Calculated properties

PBEsol predicts that the Cd primary knock-on atom in InAs strained by −2.5% has a relaxation volume of the pair of -21.3 Å3.
PBEsol predicts that the Sn primary knock-on atom in GaSb strained by −2.5% has a relaxation volume of the pair of -19.3 Å3.